Within CCSD(T)//ωB97X-D3(BJ), gaseous MoCl2I (name: dichloroiodomolybdenum) (remark: not checked against measurements; probably a little low, as the bonds to iodine come out too short) is found to have a vertical electron affinity EA_v of 2.01 eV and an E(neutral) − E(anion) at the anion's equilibrium geometry of 3.11 eV.
Within B2GP-PLYP-D3(BJ)//ωB97X-D3(BJ), gaseous LaBr (name: lanthanum monobromide) (remark: not checked against measurements; a ground state's spin is unsure; spin-contaminated) is found to have a vertical electron affinity EA_v of 0.84 eV and an adiabatic electron affinity (AEA) of 0.92 eV.
Within CCSD(T)//ωB97X-D3(BJ), gaseous TaI4 (name: tantalum tetraiodide) (remark: not checked against measurements; probably a little low, as the bonds to iodine come out too short) is found to have a vertical electron affinity EA_v of 2.06 eV and an E(neutral) − E(anion) at the anion's equilibrium geometry of 2.41 eV.
Within r2SCAN-D4//ωB97X-D3(BJ), gaseous WI3 (name: tungsten triiodide) (remark: not checked against measurements; probably a little low, as the bonds to iodine come out too short) is found to have a vertical electron affinity EA_v of 1.88 eV and an E(neutral) − E(anion) at the anion's equilibrium geometry of 2.56 eV.
Within B2GP-PLYP-D3(BJ)//ωB97X-D3(BJ), gaseous TiMeCl (name: chloro(methyl)titanium) (remark: not checked against measurements; spin-contaminated) is found to have a vertical electron affinity EA_v of 0.67 eV.
Within CCSD(T)//ωB97X-D3(BJ), gaseous RhOCl2 (name: dichlorooxorhodium) (remark: not checked against measurements; spin-contaminated) is found to have a vertical electron affinity EA_v of 2.85 eV.
Within CCSD(T)//ωB97X-D3(BJ), gaseous Si(SiH3)Cl (name: chloro(silyl)silicon) (remark: not checked against measurements) is found to have a vertical electron affinity EA_v of 1.42 eV, an adiabatic electron affinity (AEA) of 1.64 eV and an E(neutral) − E(anion) at the anion's equilibrium geometry of 1.83 eV.
Within ωB97M-V//ωB97X-D3(BJ), gaseous CuI (name: copper monoiodide) (remark: not checked against measurements; probably a little low, as the bonds to iodine come out too short) is found to have a vertical electron affinity EA_v of 1.26 eV and an E(neutral) − E(anion) at the anion's equilibrium geometry of 1.44 eV.
gaseous ZrH2 (name: zirconium dihydride) was studied in CCSD(T)//ωB97X-D3(BJ) (remark: not checked against measurements; spin-contaminated), where its vertical electron affinity EA_v equals 0.75 eV.
gaseous TaI5 (name: tantalum pentaiodide) was studied in B2GP-PLYP-D3(BJ)//ωB97X-D3(BJ) (remark: not checked against measurements; probably a little low, as the bonds to iodine come out too short), where its vertical electron affinity EA_v equals 2.55 eV and its E(neutral) − E(anion) at the anion's equilibrium geometry equals 2.73 eV.
gaseous Rh(O2CH)3 (name: tris(formato)rhodium) was studied in ωB97M-V//ωB97X-D3(BJ) (remark: not checked against measurements), where its vertical electron affinity EA_v equals 0.86 eV, its adiabatic electron affinity (AEA) equals 2.57 eV and its E(neutral) − E(anion) at the anion's equilibrium geometry equals 4.37 eV.
Within PBE0-D3(BJ)//ωB97X-D3(BJ), gaseous IrI(CO)2 (name: dicarbonyliodoiridium) (remark: not checked against measurements; probably a little low, as the bonds to iodine come out too short) is found to have a vertical electron affinity EA_v of 1.80 eV and an E(neutral) − E(anion) at the anion's equilibrium geometry of 2.67 eV.
Within B2GP-PLYP-D3(BJ)//ωB97X-D3(BJ), gaseous TiF(OH) (name: fluoro(hydroxo)titanium) (remark: not checked against measurements; spin-contaminated) is found to have a vertical electron affinity EA_v of 0.54 eV, an adiabatic electron affinity (AEA) of 0.63 eV and an E(neutral) − E(anion) at the anion's equilibrium geometry of 0.63 eV.
Within ωB97M-V//ωB97X-D3(BJ), gaseous Mo(CO)(CNMe) (name: carbonyl(methyl isocyanide)molybdenum) (remark: not checked against measurements; a ground state's spin is unsure; spin-contaminated) is found to have a vertical electron affinity EA_v of 0.65 eV.
Within CCSD(T)//ωB97X-D3(BJ), gaseous TiCl2I (name: dichloroiodotitanium) (remark: not checked against measurements; probably a little low, as the bonds to iodine come out too short) is found to have a vertical electron affinity EA_v of 1.80 eV and an E(neutral) − E(anion) at the anion's equilibrium geometry of 2.56 eV.
gaseous GeBrI (name: bromoiodogermylene) was studied in B2GP-PLYP-D3(BJ)//ωB97X-D3(BJ) (remark: not checked against measurements; probably a little low, as the bonds to iodine come out too short), where its vertical electron affinity EA_v equals 1.45 eV and its E(neutral) − E(anion) at the anion's equilibrium geometry equals 1.83 eV.
Within B2GP-PLYP-D3(BJ)//ωB97X-D3(BJ), gaseous Cu(hfac) (name: (hexafluoroacetylacetonato)copper) (remark: not checked against measurements) is found to have a vertical electron affinity EA_v of 0.85 eV, an adiabatic electron affinity (AEA) of 1.46 eV and an E(neutral) − E(anion) at the anion's equilibrium geometry of 1.79 eV.
gaseous SiBr2 (name: dibromosilylene) was studied in PBE0-D3(BJ)//ωB97X-D3(BJ) (remark: not checked against measurements), where its vertical electron affinity EA_v equals 1.28 eV, its adiabatic electron affinity (AEA) equals 1.55 eV and its E(neutral) − E(anion) at the anion's equilibrium geometry equals 1.74 eV.
Within B2GP-PLYP-D3(BJ)//ωB97X-D3(BJ), gaseous GeFI (name: fluoroiodogermylene) (remark: not checked against measurements; probably a little low, as the bonds to iodine come out too short) is found to have a vertical electron affinity EA_v of 1.12 eV and an E(neutral) − E(anion) at the anion's equilibrium geometry of 1.50 eV.
gaseous AsN (name: arsenic mononitride) was studied in B2GP-PLYP-D3(BJ)//ωB97X-D3(BJ) (remark: not checked against measurements), where its vertical electron affinity EA_v equals -0.03 eV.
gaseous Ta(OEt)2 (name: diethoxotantalum) was studied in B2GP-PLYP-D3(BJ)//ωB97X-D3(BJ) (remark: not checked against measurements; a ground state's spin is unsure; spin-contaminated), where its vertical electron affinity EA_v equals 0.11 eV, its adiabatic electron affinity (AEA) equals 0.22 eV and its E(neutral) − E(anion) at the anion's equilibrium geometry equals 0.40 eV.
Within ωB97M-V//ωB97X-D3(BJ), gaseous FeO(OH)2 (name: dihydroxooxoiron) (remark: not checked against measurements) is found to have a vertical electron affinity EA_v of 2.35 eV.
Within r2SCAN-D4//ωB97X-D3(BJ), gaseous InI (name: indium monoiodide) (remark: not checked against measurements; probably a little low, as the bonds to iodine come out too short) is found to have a vertical electron affinity EA_v of 0.61 eV and an E(neutral) − E(anion) at the anion's equilibrium geometry of 0.77 eV.
Within ωB97M-V//ωB97X-D3(BJ), gaseous Rh(OH) (name: hydroxorhodium) (remark: not checked against measurements; spin-contaminated; not a one-electron transition, so may not be a spectrum's first strong band) is found to have a vertical electron affinity EA_v of 0.85 eV.